First-principles data

Fe4Ir4Mn4Al3Ga (P-43m) / DFT (PBEsol) / formation enthalpy -0.2 eV per atom
Cs2Rb2HgBi2 (R-3m), (11-20) surface, 15.9 Å thick layer / MS0 / ionization potential 2.7 eV
As2Se3 (P-3m1) / HISS (remark: doubtful) / directionally averaged hole effective mass (harmonic mean) 0.423 m_e
LaNi3GaB (P-31m), neutral Ga vacancy, 36-atom cell / r2SCAN meta-GGA / near-Fermi-level density of states (DOS, window half-width ≈ 0.4 eV) 0.541 states/eV per atom
Pd4Au3 (Immm), (010) surface, 5.9 Å thick layer / HISS (remark: doubtful: it includes the strain energy of another functional's geometry) / γ_surf 1.3 J m⁻²
Cu2GeSSe2 (Cmc21) / r²SCAN+rVV10 / m_e* 0.07 m_e
GdRu4Sn6 (I-42m) / SevenNet-l3i5 (machine-learned potential) / volume 22 Å³/atom
Nb3S2 (I4/mmm) / GFN1-xTB (tight binding) (remark: doubtful: it relaxed to a cell whose proportions differ from the given one's by over 8%) / near-Fermi-level density of states (DOS, window half-width ≈ 0.4 eV) 1.853 states/eV per atom
CuTeSe (P213) / rSCAN / near-Fermi-level density of states (DOS, window half-width ≈ 0.4 eV) 0.615 states/eV per atom
Ta3Mo (P4/nmm), neutral tantalum vacancy (next to 4 Mo and 10 Ta), 32-atom cell, Ta-rich growth conditions / DFT (PBEsol) / ΔE_f 4.1 eV
SnPt4Se10 (P-3m1) / r²SCAN+D3(BJ) / near-Fermi-level density of states (DOS, window half-width ≈ 0.4 eV) 0.162 states/eV per atom
Lu2O2Se (P63/mmc) / r2SCAN meta-GGA / m_e* 0.42 m_e
Ti2W2CN (I-4m2), (100) surface, 6.3 Å thick layer / optPBE-vdW (remark: doubtful: it includes the strain energy of another functional's geometry) / γ_surf 2.2 J m⁻²
CsHgBrI2 (P21/m), (100) surface, 7.8 Å thick layer / r²SCAN+SOC (remark: doubtful: it includes the strain energy of another functional's geometry) / γ_surf 0.1 J m⁻²
Ca2Pd4InSb3 (P-4m2), neutral antimony vacancy (4-fold site), 30-site supercell, all Δμ = 0 relative to the elemental phases / r2SCAN meta-GGA (remark: doubtful) / ΔE_f 1.9 eV
CsVAsPS7 (P1) / PET-OMat-S (machine-learned potential) / shear sound speed (polycrystalline) 1.551 km/s / Debye temperature derived from elastic moduli 167.9 K
RbC3O3 (C2/m), neutral helium interstitial defect, 28-atom supercell / r2SCAN meta-GGA / onset of the high-absorption region (α ≥ 10/μm) 1.273 eV / reflectance (589 nm) 42.51 % / real refractive index (589 nm) 1.021 / imaginary part of the refractive index at 589 nm 1.737 / real refractive index (193 nm) 1.321 / imaginary part of the refractive index at 193 nm 0.042
Pd2Si (Fm-3m), gallium-for-silicon substitution, site fraction 1/8 / r2SCAN meta-GGA / lattice parameter along the a axis 5.697 angstrom / mean dopant–neighbour distance over the 8 closest atoms 2.520 angstrom / ΔV/V (per-atom volumes) 0.638 %
Li2AgBiCl6 (R3), neutral bismuth antisite on the lithium site (site 2 of 2), 30-atom supercell / r2SCAN meta-GGA / average outward displacement of the defect's nearest neighbors 0.230 angstrom / largest displacement magnitude among host-lattice atoms 1.212 angstrom
Zn4SnGeO8 (C2/m), neutral zinc vacancy (6-fold site), 28-site supercell, all Δμ = 0 relative to the elemental phases / MACE-MPA-0 (machine-learned potential) / ΔE_f 5.0 eV
Pt5CdP (P4/mmm) / rVV10 / near-Fermi-level density of states (DOS, window half-width ≈ 0.4 eV) 0.485 states/eV per atom
PuReB2 (Pnma), neutral rhenium antisite on the plutonium site, 32-site supercell, all Δμ = 0 relative to the elemental phases / DFT-LDA (remark: doubtful: it includes the strain energy of another functional's geometry) / ΔE_f 1.9 eV
Pt3CuAl2 (P4/mmm), Ag substituting for Cu, 1 in 4 / BEEF-vdW (remark: doubtful: it includes the strain energy of another functional's geometry) / substitution energy E_sub 0.3 eV
In3AlN3P (P3m1), (11-20) surface, 7.1 Å thick layer / HSE12 (remark: doubtful: this k-mesh is coarse for a metal) / ionization potential 5.5 eV
BSe (Fmm2), nanosheet, thickness 1 layer / HSE06+D3 (remark: doubtful) / m_e* 0.28 m_e
PtSbAs (P21/c), (110) surface, 8.8 Å thick layer / r2SCAN meta-GGA / γ_surf 1.2 J m⁻²
Ta2V2GaGe (C2/m) / r²SCAN+SOC / volume 15 Å³/atom
CdHg2S3 (I-4m2) / DFT (PBEsol) / volume 25 Å³/atom
RbCaSb (P4/nmm), (100) surface, 10.7 Å thick layer / vdW-DF3-opt2 / ionization potential 3.5 eV
NbZn3 (P-6m2) / rMS-RPBEl / near-Fermi-level density of states (DOS, window half-width ≈ 0.4 eV) 0.558 states/eV per atom
3R-CuInO2, niobium-for-indium substitution, with 14.3% niobium / DSH (remark: doubtful: the moment doesn't fit the electron count, so bands are partly filled on this k-mesh) / calculated largest eigenvalue gap in the neighborhood of the Fermi level 0.899 eV / calculated energy separation between the highest filled and lowest empty states 0.000 eV / net magnetic moment of the simulation cell (spin only) 1.5 μ_B / maximum site-projected spin moment 0.865 μ_B
AuSbS2 (P-1) / DFT (PBEsol) / calculated direct gap E_g,dir 0.974 eV